Calculated properties

crystal & space group & case & theory & lowest zone-center optical phonon frequency (negative if imaginary) [cm-1] \\
\hline
Cu3Au-type Ni$_{3}$Sn & - & +1.6% axial strain along [001] at fixed cross-section & r2SCAN & 138.3 \\
Ag1 Zn2 Zr3 & P4/mmm, tetragonal & - & MACE-MPA-0 (machine-learned potential) & 74.58 \\
As1 Ni1 Te1 & Pmn2$_{1}$, orthorhombic & at the lattice parameters of NiAsSe & SevenNet-l3i5 (machine-learned potential) & 87.74 \\
Au1 Ta2 Zn1 & P4/mmm, tetragonal & - & HSEsol & 95.06 \\